DFT results

crystal	symmetry	case	method	remark	formation energy [eV]
cristobalite-type germania	P4₁2₁2	neutral H at an interstitial site (Hᵢ), 24-atom supercell, O-rich conditions	r2SCAN meta-GGA	-	1.79
NbW₂MoCo₈	P3m1	neutral Mo-on-W antisite (Mo_W) (next to 12 Co, 1 Nb and 3 W), 36-atom simulation cell, with respect to the elemental phases	vdW-DF2	doubtful: it includes the strain energy of another functional's geometry	-0.01
MgSiO3	Imm2	neutral Mg-on-Si antisite (site 1 of 2), 30-atom cell, from the pure elements	DFT (PBEsol)	-	5.42
Mo₂SSe₂Te	P3m1	neutral vacancy on the Mo sublattice (V_Mo) (next to 3 S and 3 Se), 24-atom simulation cell, with respect to the elemental phases	r2SCAN+rVV10	-	5.91